InAlCl4 (space group P2_12_12_1) by a fit to the RPA's screening (on r2SCAN's bands) → inverse range of the screening 1.18 Å⁻¹